At the r2SCAN level, Mo_Al at the Σ3 (111)[1-10] STGB in CsCl-type NiAl (A = 0.57 nm² per solute) (remark: not checked against measurements) shows an E_seg at the most stable segregation site, relative to a substitutional site in bulk NiAl (negative if bound) of -0.80 eV.